{"formula": "amorphous InGaZnO4 generated with a cooling rate of 3 K/ps", "case": "O atom (of a hydroxyl; neighbours Zn at 1.97 Å (which has 4 O), Zn at 2.05 Å (4 O), In at 2.23 Å (6 O); H at 0.988 Å; 0.99 Å from the defect) at interstitial H (charge +1; as a hydroxyl; nearest metals In at 2.3 Å, Zn at 2.4 Å, Zn at 2.4 Å, Ga at 2.7 Å and In at 2.8 Å)", "xc": "r²SCAN", "remark": "not checked against measurements; a learned potential made the glass; includes a lasting rearrangement of the glass; without the cell's charged background, about 0.2 eV higher per unit of positive charge; with the core hole its sign may differ", "O 1s BE shift (initial state only) vs. mean O BE of the defect-free film [eV]": 0.63, "change in the atom's initial-state O 1s binding energy on introducing the defect [eV]": 1.55}